Calculated properties

compound & symmetry & method & density of states within about 0.2 eV of the Fermi energy [states/eV per atom] & average band velocity magnitude at E$_F$ [10⁵ m/s] \\
\hline
β′-AgZn & Pm-3m & PBEsol & 0.251 & 13.97 \\